Simulation summary

| Formula | Symmetry | Case | Method | Result |
|---|---|---|---|---|
| SrCu4P2 | R-3m | on the lattice of BaCu4P2 | DFT (r2SCAN) | mean distance to the closest neighbouring atom 2.486 Å; mean Sr-site bond distance (CN = 14) 3.348 Å |
| body-centered cubic Ta | - | - | DFT (LDA) | density of electronic states g(E) within roughly 0.4 eV on either side of the Fermi level 1.300 states/eV per atom |
| orthorhombic V | Fddd | - | TM | density of electronic states g(E) within roughly 0.2 eV on either side of the Fermi level 1.355 states/eV per atom; avg. Fermi velocity v<sub>F</sub> 3.720 10⁵ m/s |
| orthorhombic MoPAs | Cmc2<sub>1</sub> | - | HISS | density of electronic states g(E) within roughly 0.2 eV on either side of the Fermi level 0.098 states/eV per atom |